Computed values

- ScAl4N5 (I-4m2): GGA-PBEsol lowest ω_opt(Γ) (< 0 if imaginary) 142.4 cm^-1
- Nb5Cr (Cmmm): HSEsol mean atomic volume 16 A^3/atom
- HfReSe2Te2 (P-6m2): BEEF-vdW bulk modulus B 24 GPa
- Mg4IrCu (I422): vdW-DF-cx lowest ω_opt(Γ) (< 0 if imaginary) 112.5 cm^-1